GGA-PBEsol predicts that Ta4Nb4MnFe (Cmmm) (+0.8% uniaxial strain along [010]) (remark: without LO-TO splitting) has a highest zone-center phonon of 252 cm-1.
HSE gives LaRhP (I41md) (-2.4% uniaxial strain along [110]) a volume of 20.1 Å³/atom.
r²SCAN gives Ga4P3As (P3m1) (biaxial ε∥ = +1%, (11-20) plane) an energy relative to the unstrained cell of 2.416 meV/atom and a mean in-plane stress, positive in tension of 1.834 GPa.
HSE gives Al4SrS7 (C2/c) (uniaxial strain ∥ [010]: -1%) a theoretical smallest direct gap of 3.880 eV.
HSE gives In3AsS2 (Immm) a formation energy of -0.40 eV/atom.
PBEsol+DMFT gives Pt2VSe4Te2 (C2/m) a largest lasting moment of a d shell in the paramagnet of 1.953 μB, a largest instantaneous moment of a d shell of 2.436 μB and a mass enhancement of the quasiparticles of 3.107.
r²SCAN gives YAuGa (P63mc) (on the lattice of YAuSi) (remark: without LO-TO splitting) a highest zone-center phonon of 227 cm-1.
rev-vdW-DF2 gives WCr2 (Fmmm) a density of states within about 0.4 eV of the Fermi level of 0.753 states/eV per atom.